Calculated properties

Experiment gives bulk LaLuO3 (perovskite, Pnma) an optical gap of 5.6 eV. We ran PBE0@PBE on the (112̄0) surface plane of LaLuO₃ in P3m1 (5.6 Å slab) and found that its calculated band gap is 4.87 eV.
In experiments on Si0.5Ge0.5 (alloy, amorphous), the optical gap is 1.45 eV (film, hydrogenated a-Si,Ge:H, about 50 at.% Ge, glow discharge, Tauc plot). When ordered Si₀.₅Ge₀.₅ in P3m1 is calculated with RPBE, the calculated band gap is 0.60 eV.